a Si dangling bond (backed by two C and one O) near the interface of SiO2 on 3C-SiC(001), 0.8 Å into the 3C-SiC from interface 2 by TASK (remark: one site in one model; the same calculation in HSE06 failed its lab check) → transition level above valence band of 3C-SiC (+1/0) 1.69 eV